First-principles data

Compound	Symmetry	Method	Energy of mixing from GaP and GaSb in the P63mc structure [meV/atom]
Ga4SbP3	P63mc	vdW-DF2	45.30
Ga2SbP	Pmc21	vdW-DF2	52.08